At the r2SCAN-L level, Zr2TaS5Te (space group Cm) (+1% biaxial strain in the (001) plane) shows a density of states within about 0.2 eV of the Fermi level of 0.407 states/eV per atom.
At the rev-vdW-DF2 level, ZnPt2Ge2 (space group P-3m1) (under an applied pressure of 4 GPa) shows a density of states within about 0.2 eV of the Fermi level of 0.414 states/eV per atom.
At the DFT-LDA level, Cu3AuSr4 (space group Pmm2) (using the Ca4AuCu3 cell parameters) shows a density of states within about 0.2 eV of the Fermi level of 0.543 states/eV per atom.
At the HSE level, EuCa6 (space group R-3) (-1.2% biaxial strain in the (0001) plane) (remark: doubtful: the average over energy may be far from the value at the Fermi level itself, and can even change the other way) shows a density of states within about 0.2 eV of the Fermi level of 1.009 states/eV per atom.
According to r²SCAN, Al3PtIr2 (space group P4/mmm) (using the Co2PtAl3 cell parameters) has a density of states within about 0.2 eV of the Fermi level of 0.183 states/eV per atom, a shear modulus (Hill average) of 149.6 GPa, a Young's modulus (Hill average) of 397.2 GPa, an elastic constant C11 of 647.1 GPa, an elastic constant C12 of 215.3 GPa and an elastic constant C13 of 330.3 GPa.
According to r²SCAN, RuNiAl3 (space group P3m1) has a density of states within about 0.2 eV of the Fermi level of 0.603 states/eV per atom, a shear modulus (Hill average) of 69.57 GPa, a Young's modulus (Hill average) of 180.5 GPa, an elastic constant C11 of 226.2 GPa, an elastic constant C12 of 101.1 GPa and an elastic constant C13 of 97.87 GPa.
At the BEEF-vdW level, La4PTe2Se (space group P2/m) (using the La4PTe2S cell parameters) shows a density of states within about 0.2 eV of the Fermi level of 0.512 states/eV per atom.
At the r²SCAN level, Fe3Au2 (space group P4/mmm) shows a density of states within about 0.2 eV of the Fermi level of 0.652 states/eV per atom, a spin polarisation near the Fermi level of -59.23 % and a largest spin moment on one atom of 3.258 μB.
At the r2SCAN+D3(BJ) level, 1T-Nb2CS2 (under an applied pressure of 1 GPa) shows a density of states within about 0.2 eV of the Fermi level of 0.283 states/eV per atom.
At the r²SCAN level, Heusler MnCo2Si (space group Fm-3m) (-2.4% biaxial strain in the (001) plane) shows a density of states within about 0.2 eV of the Fermi level of 0.272 states/eV per atom, a mean Fermi velocity of 5.766 10⁵ m/s, a spin polarisation near the Fermi level of 99.50 %, a largest spin moment on one atom of 3.118 μB, an energy relative to the unstrained cell of 14.38 meV/atom and a mean in-plane stress, positive in tension of -8.731 GPa. When unstrained MnCo2Si (L21, Fm-3m) is measured, the ordered moment is 3.6 μB (for Mn).
According to GGA-PBEsol, ZnPt4Ni2Pd2 (space group Imm2) (on the lattice of MgPt4Ni2Pd2) has a density of states within about 0.2 eV of the Fermi level of 1.249 states/eV per atom, a spin polarisation near the Fermi level of -19.44 % and a largest spin moment on one atom of 0.443 μB.
At the AM05 level, La2Zn5Al3 (space group P-4m2) (remark: doubtful) shows a density of states within about 0.2 eV of the Fermi level of 0.390 states/eV per atom.
At the BLYP level, ZnIr4Ca2Si3 (space group P-4m2) (using the Ca2Ir4ZnGe3 cell parameters) shows a density of states within about 0.2 eV of the Fermi level of 0.339 states/eV per atom.
At the AM05 level, ZnFe4Ta (space group F-43m) shows a density of states within about 0.2 eV of the Fermi level of 0.730 states/eV per atom, a spin polarisation near the Fermi level of 8.97 % and a largest spin moment on one atom of 1.664 μB.
At the vdW-DF3-opt2 level, PtRhSr2Si2 (space group P-4m2) (using the Sr2RhCoSi2 cell parameters) shows a density of states within about 0.2 eV of the Fermi level of 0.351 states/eV per atom.
At the DFT-LDA level, a nanosheet of ReWSeS3 (uniaxial ε = -1% along the shortest lattice translation) shows a density of states within about 0.2 eV of the Fermi level of 0.478 states/eV per atom.
At the LDA (VWN) level, W2NiCoP4 (space group P-3m1) shows a density of states within about 0.2 eV of the Fermi level of 0.329 states/eV per atom.
According to r2SCAN+SOC, AlCd7 (space group Fm-3m) (remark: doubtful) has a density of states within about 0.2 eV of the Fermi level of 0.321 states/eV per atom.
At the OFR2 level, Ru3Ta (space group I4/mmm) (using the TaAl3 cell parameters) shows a density of states within about 0.2 eV of the Fermi level of 1.241 states/eV per atom and a mean Fermi velocity of 3.640 10⁵ m/s.
According to HSEsol+SOC, RhLa3S2 (space group I4/mmm) (remark: doubtful) has a density of states within about 0.2 eV of the Fermi level of 0.612 states/eV per atom.
At the GGA-PBEsol level, Al5PAs4 (space group R-3m) (+3.6% uniaxial strain along [0001], other dimensions held) shows a density of states within about 0.2 eV of the Fermi level of 0.361 states/eV per atom, an energy relative to the unstrained cell of 8.689 meV/atom and a uniaxial stress, positive in tension of 4.390 GPa.
At the WC level, BiPt2PdTe (space group P2_1/m) (remark: doubtful: the cells may differ in a second way, such as a distortion that only some of them made, so their differences needn't come from the stated change) shows a density of states within about 0.2 eV of the Fermi level of 0.529 states/eV per atom.
According to optB86b-vdW, Al2CoRh2 (space group I4/mmm) has a density of states within about 0.2 eV of the Fermi level of 1.152 states/eV per atom, a spin polarisation near the Fermi level of -63.90 % and a largest spin moment on one atom of 1.850 μB.
At the DFT-LDA level, TiCuGa2 (space group Cmcm) (on the lattice of ScCuGa2) shows a density of states within about 0.2 eV of the Fermi level of 0.730 states/eV per atom.
At the r²SCAN level, Tl2Sc2As2O (space group I4/mmm) shows a density of states within about 0.2 eV of the Fermi level of 0.114 states/eV per atom.
According to LAK, Co3WSi4 (space group R3) has a density of states within about 0.2 eV of the Fermi level of 0.700 states/eV per atom.
According to HSE, Pd4Ni (space group I4/mmm) has a density of states within about 0.2 eV of the Fermi level of 0.486 states/eV per atom, a spin polarisation near the Fermi level of -61.06 % and a largest spin moment on one atom of 1.350 μB.
At the HSE level, PdLaAs (space group P-6m2) shows a density of states within about 0.2 eV of the Fermi level of 0.206 states/eV per atom and a mean Fermi velocity of 3.704 10⁵ m/s.
At the vdW-DF-cx level, BiTi2Hf2Sb (space group I4mm) shows a density of states within about 0.2 eV of the Fermi level of 0.636 states/eV per atom.
According to r2SCAN-L, Zr4Co4AlSn (space group C2/m) has a density of states within about 0.2 eV of the Fermi level of 1.022 states/eV per atom.
At the r2SCAN+rVV10 level, hexagonal titanium diboride shows a density of states within about 0.2 eV of the Fermi level of 0.129 states/eV per atom.
According to GGA-PBEsol, TaZrK2O6 (space group Fm-3m) has a density of states within about 0.2 eV of the Fermi level of 0.513 states/eV per atom.